{"compound": "(0001) CoGa2Se4 surface", "space_group": "P-3m1, #164", "method": "r2SCAN+rVV10", "workfunction [eV]": 4.41}
{"compound": "Ba2TiS4", "space_group": "Pnma, #62", "method": "HSE06", "calculated smallest direct band-gap energy Eg,dir [eV]": 2.98, "bandgap calculated with spin–orbit coupling (SOC) [eV]": 2.98}
{"compound": "Sr2Au3Sn5", "space_group": "Cmc21", "method": "r2SCAN+rVV10", "shear modulus G [GPa]": 19, "modulus of elasticity [GPa]": 52}
{"compound": "AgTe5", "space_group": "Cmcm, #63", "method": "optB86b-vdW", "average volume per atom [Å³ per atom]": 29.6}